First-principles data

According to HSE06 ΔSCF on r2SCAN+rVV10 geometries, a C atom (in C12H27HfO3; bonded to 3 H and C; one of 9 alike) of the adsorbed product of the step O-H* + Hf(OtBu)4 → O-Hf(OtBu)3* + tBuOH on hydroxylated α-Al2O3 (0001) facet with bridge-bonded OH at a surface concentration of 15.3/nm² (adsorbate coverage of 0.73 per nm²) (remark: not checked against measurements; the product may have lower forms) has a core-level C 1s binding-energy shift (relative to C bonded to 3 H and C in gaseous Hf(OtBu)4) of -1.35 eV. According to HSE06 ΔSCF on r2SCAN+rVV10 geometries, a C atom (in C12H15HfO; bonded to H, 2 C and Hf; one of 8 alike) of the adsorbed product of the step O-Hf(MeCp)2(OMe)* + H2O → O-Hf(MeCp)2(OH)* + MeOH (earlier: Hf(MeCp)2Me(OMe) binds at O-H and loses Me as CH4) on α-cristobalite SiO2(101) slab with single (Q3) silanols at a coverage of 4.9 nm⁻² (adsorbate coverage of 0.61 per nm²) (remark: not checked against measurements; the product may have lower forms) has a core-level C 1s binding-energy shift (relative to C bonded to H, 2 C and Hf in gaseous Hf(MeCp)2Me(OMe), 1.42, 1.42 and 2.50 Å from its heavy neighbours) of 0.48 eV. According to PBEsol ΔSCF on r2SCAN+rVV10 geometries, a C atom (bonded to 3 H and Al; one of 2 alike) of intact adsorbed AlHMe2 on O(2×2)/Ru(0001) surface with hcp-site O at 1/4 ML coverage (adsorbate coverage of 0.99 per nm²) (remark: not checked against measurements; partly dissociated, with a bond stretched by over 18%; at best metastable, as a reacted form is lower) has a core-level C 1s binding-energy shift (relative to C bonded to 3 H and Al in gaseous AlHMe2, after adding the adsorbate-free surface's work function) of -1.77 eV. According to PBEsol ΔSCF on r2SCAN+rVV10 geometries, a C atom (in C6H16NSi; bonded to H, N and 2 C; one of 2 alike) of reacted SiH3(NiPr2) (split into C6H16NSi (on O) and H (on Hf)) on clean monoclinic HfO2(-111) surface (adsorbate coverage of 0.76 per nm²) (remark: not checked against measurements; other products may be lower) has a core-level C 1s binding-energy shift (relative to C bonded to H, N and 2 C in gaseous SiH3(NiPr2)) of -0.33 eV.